DFT results

Crystal; Space group; System; Theory; Remark; Result
a-In–Ga–Zn–O with cation ratio In:Ga:Zn = 1:1:2; -; "14 O atoms (those within 4 Å of the defect) at an O vacancy holding two H (charge 0; as two H on metals; the missing O was bonded to 1 In, 1 Ga and 2 Zn; nearest metals In at 2.1 Å, Zn at 2.1 Å, Zn at 2.1 Å, Ga at 2.5 Å and Zn at 3.4 Å)"; r²SCAN; "not checked against measurements; a learned potential made the glass"; mean initial-state O 1s core-level shift (CLS) in binding energy vs. the same atoms without the defect 0.10 eV
a-In–Ga–Zn–O with cation ratio In:Ga:Zn = 1:2:1; -; "Ga atom (bonded to 4 O; to 5 O without the defect; 2.32 Å from the defect) at an O vacancy (charge +2; the missing O was bonded to 1 In and 3 Ga; nearest metals In at 2.0 Å, Ga at 2.3 Å, Ga at 2.3 Å, Ga at 2.6 Å and Ga at 3.4 Å)"; HSE06 on r²SCAN geometries; "such values missed their lab check; a learned potential made the glass; includes a lasting rearrangement of the glass"; nuclear quadrupole coupling constant C_Q of ⁷¹Ga -14.1 MHz
the aqueous oxidation of the Cd-S bond of Cd(OH)(H2O)2-SH (a cluster model of CdS) by Br2; -; 3 further explicit waters, etchant at 1 mol/L, multistep oxidation; ωB97M-V/SMD//B3LYP-D4; "this method missed its lab check; the change with temperature is unreliable; the metal has fewer neighbors than in many solids, so may react far more easily than its film; the metal may hold too few waters; ωB97M-V's barriers on metals are below measured ones"; "largest free energy barrier at 80 °C measured from the reactants or any preceding minimum 36.2 kJ/mol; log10 of the Eyring rate constant per bond (s⁻¹) at 80 °C and 1 M etchant 7.5"
β-ZrF4(100) with one extra ZrF4 unit; -; reaction Zr(OH)* + F* + H2O(g) → Zr(OH)2* + HF(g) at the added Zr atom (originally bonded to 6 F), 1.54 nm² cell; r²SCAN+rVV10; not checked against measurements; reaction energy of the ligand's uptake 0.20 eV
a-In–Ga–Zn–O with cation ratio In:Ga:Zn = 1:3:2; -; O atom (bonded to 2 Ga and 1 Zn at 1.84 to 1.98 Å), defect-free, quenched sample 6; r²SCAN with semicore states; "such values missed their lab check; a learned potential made the glass"; NQCC C_Q for ¹⁷O 4.54 MHz
zinc-blende InP; F-43m; Au on In's site, charge +1, spin 3/2, about Td symmetry, nucleus: P with 4 In at 2.56 to 2.57 Å, 6.42 Å from the atom with the most spin, mean of 12 alike; DD-PBE0 on HSE06 geometries; the ground state is unsure; net spin within the atom's Voronoi cell 0.038 electrons
theta-alumina; -; F–F defect pair (F_O–F_O), charge -1, spin 1/2, on the O site with 3 Al at a mean 1.83 Å and the O site with 3 Al at a mean 1.79 Å, about C1 symmetry, nucleus: Al with 3 O at 1.79 to 1.85 Å and 1 Al at 2.46 Å, 2.46 Å from the atom with the most spin; r²SCAN on HSE06 geometries; the isotropic part lacks core polarization; "²⁷Al isotropic hyperfine coupling constant 249 MHz; ²⁷Al anisotropic hyperfine constant b (A∥ = a + 2b) 20.9 MHz"
rock salt ZnO with S on 8.33% of the anion sites; -; stress-free, Zn48O44S4 cell; r²SCAN+rVV10; -; "effective coordination number (ECN) of Zn 5.6; mean bond length of zinc atoms 2.140 angstrom; effective coordination number (ECN) of O 5.7; mean bond length of oxygen atoms 2.130 angstrom; effective coordination number (ECN) of S 5.9; mean bond length of sulfur atoms 2.357 angstrom"
bare AlN(10-10); -; F atom (bonded to Al of the surface) of reacted BF3 (split into BF2 (on Al and N) and F (on Al)), coverage 1.08 per nm²; PBEsol ΔSCF on r²SCAN+rVV10 geometries; "its lab check passed, but had no case like this; other products may be lower"; F 1s BE (vs. E_vac of the adsorbate-free surface, one-point calibration to experiment) 689.26 eV
wz-ZnS with a cation-site Cd concentration of 41.7%; -; stress-free, one quasi-random Zn28Cd20S48 cell, single domain; PBEsol; not checked against measurements; "elastic constant C11 105 GPa; elastic constant C12 55 GPa; elastic constant C13 46 GPa; elastic constant C33 122 GPa; elastic constant C44 22 GPa"
third transition state in the aqueous cleavage of the In-O bond of [In(OH)3-OSi(OH)3]⁻ (a cluster model of a silicate of In) by HF; -; "3 further explicit waters, etchant at 1 mol/L, a path on which the metal first binds the new group; at this point: In-O breaks"; ωB97M-V/SMD//B3LYP-D4; -; Wiberg bond order between the central In and the leaving O 0.13
reaction Ru(chd)(CO)* → Ru(chd)* + CO* on Ru/Si-terminated CsCl-type RuSi(110) precovered with 14.4 Si per nm²; -; 0.97 nm² cell, chd: 1,3-cyclohexadiene; optB88-vdW//rev-vdW-DF2; "this method puts whole depositions too far uphill; the surface itself rearranges; an adsorbed state may be short-lived"; energy change of the surface reaction, each species adsorbed on its own 0.37 eV
monoclinic HfO2; P21/c; Ca on Hf's site next to Ti on Hf's site, charge -1, spin 1/2, about C1 symmetry, nucleus: O with 3 Hf at 2.15 to 2.18 Å and 1 O at 2.16 Å, with the most spin; HSE06; this charge is never the stable one; "¹⁷O isotropic hyperfine coupling constant -70.8 MHz; axial component of the ¹⁷O hyperfine tensor, (A∥ − A_iso)/2 -92.2 MHz; electric quadrupole interaction constant eQV_zz/h of O-17 -8.77 MHz; asymmetry parameter η 0.14; net spin within the atom's Voronoi cell 0.569 electrons; s-projected spin magnetization within the atom's PAW sphere 0.013 electrons"
gaseous Te(NEtMe)2; -; name: bis(ethylmethylamido)tellurium; ωB97X-D3(BJ); -; zero-point energy EZP 6.053 eV
ZB AlN containing 8.33% beryllium and 8.33% hafnium (cation basis); -; stress-free, one quasi-random Al40Be4Hf4N48 cell; r²SCAN+rVV10; not checked against measurements; a lattice parameter 4.387 angstrom
copper; Fm-3m, No. 225; ordered alloy with Hf substituting for 1 of 16 Cu atoms, neutral Cu15Hf cell of symmetry Im-3m, in tension along [110], other stresses relaxed; r²SCAN; -; "lateral strain in the [001] direction at 1% elongation -0.9 %; lateral strain in the [001] direction at 2.5% elongation -2.4 %; lateral strain in the [001] direction at 3.8% elongation -3.6 %; lateral strain in the [001] direction at 4.4% elongation -4.3 %; lateral strain in the [001] direction at 5% elongation -4.9 %; lateral strain in the [001] direction at 5.5% elongation -5.6 %"